{"compound": "AsBr2Ca4P", "space_group": "P2/m", "system": "neutral He_i, 32-atom cell", "method": "DFT-r2SCAN", "maximum change in position of a host atom [angstrom]": 0.288}
{"compound": "BaNbRhAs2", "space_group": "I-4m2", "system": "(100) surface, 10.2 Å film", "method": "DFT-HSE06", "computed VBM–CBM gap [eV]": 0.0}